| Formula | Symmetry | Theory | Remark | Electronic density of states near the Fermi level (within about 0.4 eV) [states/eV per atom] |
|---|---|---|---|---|
| Ta3Mo2WN6 | P3, #143 | DFT-PBE | doubtful: the average over energy may be far from the value at the Fermi level itself, and can even change the other way | 0.470 |